Q: What does HISS give for S on the N site of a two-Si-coordinated N dangling bond near the interface of Si₃N₄ on the polar surfaces of GaN (GaN(000-1)/a-Si₃N₄, N face, interface 2, distance 2.5 Å into a-Si₃N₄) (remark: one site in one model; shallow levels aren't counted)?
A: The equilibrium charge state with EF = E_VBM of GaN is 2 e and the favored charge state under n-type-limit conditions, EF = EC of GaN is 0.00 e.

Q: What does DFT-r2SCAN give for Ga vacancy (V_Ga) near the heterojunction of pseudomorphic Al₀.₂₅Ga₀.₇₅N with GaN(0001) (interface 1 (Ga-polar (0001) GaN vs Al₀.₂₅Ga₀.₇₅N), 1.6 Å into Al₀.₂₅Ga₀.₇₅N, 4 N nearest neighbours) (remark: one site in one model; shallow levels aren't counted; the defect moves or rebonds away from this site)?
A: The equilibrium charge state with EF = E_VBM of GaN is 3 e and the favored charge state under n-type-limit conditions, EF = EC of GaN is -3 e.

Task: estimate the DFT-r2SCAN result for Ga vacancy (V_Ga) near the heterojunction of pseudomorphic Al₀.₅Ga₀.₅N with GaN(0001) (1.0 Å inside Al₀.₅Ga₀.₅N, measured from interface 2 with the N-polar (000-1) face of GaN, bonded to 4 N) (remark: one site in one model; shallow levels aren't counted).
Answer: equilibrium charge state with EF = E_VBM of GaN 0.00 e and favored charge state under n-type-limit conditions, EF = EC of GaN -3 e

Q: What does TASK give for an interfacial N dangling bond backed by three Ga, with F added, in HfO₂/GaN(0001) (1.2 Å inside GaN from interface 2, HfO₂/GaN on the (000-1) N face) (remark: one site in one model; shallow levels aren't counted; a lower structure may be missing; the passivant doesn't stay bonded at the defect; the defect moves or rebonds away from this site; its depth differs with its charge)?
A: The equilibrium charge state with EF = E_VBM of GaN is -1 e and the favored charge state under n-type-limit conditions, EF = EC of GaN is -2 e.